When TaN (phase not stated) is measured, the work function is 4.3 eV (film, approximate, gate metal). θ-TaN in P-6m2 was studied in r2SCAN, for its lowest face, where its surface energy equals 3.08 J m-2 and its work function equals 5.48 eV.
YRe4Si2 in P42/mnm was studied in r2SCAN, for its lowest face, where its surface energy equals 2.42 J m-2 and its work function equals 4.42 eV.
Bi13Sc26La in P4mm was studied in r2SCAN+rVV10, for its lowest face, where its surface energy equals 0.82 J m-2 and its work function equals 3.42 eV.
W9Re in P4/mmm was studied in r2SCAN, for its lowest face, where its surface energy equals 3.47 J m-2 and its work function equals 4.87 eV.